Calculated properties

* Co3Ag7 in C2/m, no. 12, in the Co3Pt7 lattice: PBEsol mean NN distance 2.575 angstrom, avg. NN distance at the Ag site (12 neighbors) 2.703 angstrom
* Zr3W3Ir2 in Pmm2, on the lattice of Zr3Nb3Ir2: r2SCAN mean NN distance 2.681 angstrom, avg. NN distance at the W site (14 neighbors) 3.059 angstrom
* Mg4Zn4S7Se in P3m1, no. 156, (10-10)-plane biaxial strain: +3%, cell clamped out of plane: HSE06 mean NN distance 2.432 angstrom, shortest Se–neighbor distance in the first coordination shell 2.538 angstrom, maximum first-shell bond length around selenium 2.647 angstrom
* wurtzite-stannite Ag2HgSnSe4, +2% strain along [001], no Poisson relaxation: r2SCAN mean NN distance 2.603 angstrom, shortest Hg–neighbor distance in the first coordination shell 2.673 angstrom, maximum first-shell bond length around mercury 2.742 angstrom
* InGa5P2As4 in Pm, no. 6, (001)-plane biaxial strain: +2.4%, cell clamped out of plane: HSE06 mean NN distance 2.460 angstrom, shortest P–neighbor distance in the first coordination shell 2.397 angstrom, maximum first-shell bond length around phosphorus 2.571 angstrom
* ZrTiSe2S2 in P2/m, no. 10, (100)-plane biaxial strain: +1.5%, cell clamped out of plane: HSE06+D3 mean NN distance 2.503 angstrom, shortest Se–neighbor distance in the first coordination shell 2.571 angstrom, maximum first-shell bond length around selenium 2.677 angstrom
* Ni7Pt in P4/mmm, no. 123, in the Fe7Pt lattice: PBEsol mean NN distance 2.455 angstrom, average first-shell bond length around the Ni site 2.594 angstrom
* Be4MgTe5 in I-4m2, on the lattice of Be4CdTe5: r2SCAN mean NN distance 2.505 angstrom, avg. NN distance at the Mg site (4 neighbors) 2.753 angstrom